Simulation summary

CaAl2SnO6 in R32, at 10 GPa | r²SCAN | lattice parameter a 5.133 Å | c-axis length 12.50 Å | D$_{calc}$ 5.391 g/cm3 | average nearest-neighbour interatomic distance 1.908 Å | shortest Ca–neighbor distance in the first coordination shell 2.204 Å | longest center-to-vertex distance in the Ca coordination polyhedron 2.204 Å
sodium tungstate in Fd$\bar{3}$m, #227, uniaxial strain ε = -1.5% along [111] | r²SCAN | calculated direct gap E$_g$,dir 5.737 eV
BaO$_6$PbZr$_2$ in I4mm, #107 | LDA (remark: doubtful: it includes the strain energy of another functional's geometry) | heat of formation -3.23 eV/atom
Th2CoN3 in Immm | GGA-PBEsol | volume per atom 13.7 A^3/atom
MoS$_4$Zr, ultrathin sheet, biaxial strain ε$_∥$ = +0.5% | GFN1-xTB (tight binding) | elastic strain energy 0.560 meV/atom | mean in-plane 2D stress (positive = tensile) 0.492 N/m
Ag$_3$Cs$_5$ in P3m1, #156 | r²SCAN+D4 | mean density of states in a window of roughly ±0.2 eV centred on E$_F$ 0.655 states/eV per atom
BiBrInP, ultrathin sheet | GGA-PBEsol (remark: without LO-TO splitting) | ω$_{max}$(Γ) 249 cm⁻¹
AsCuF$_3$Li$_4$ in P6/mmm, #191, uniaxial strain ε = +2.25% along [0001] | r²SCAN | calculated E$_{gap}$ 0.00 eV